| Crystal | Space group | Functional | Co-projected spin moment magnitude from a calculation with spin-orbit coupling [μ_B] | net spin moment with SOC [μB per formula unit] |
|---|---|---|---|---|
| rhombohedral Mg₂Co₃Sn | R3̄m | r²SCAN | 1.79 | 4.89 |